compound	space group	functional	near-Fermi-level density of states (DOS, window half-width ≈ 0.4 eV) [states/eV per atom]
IrRhPt$_{4}$Al$_{8}$	P2/m, no. 10	optB88-vdW	0.166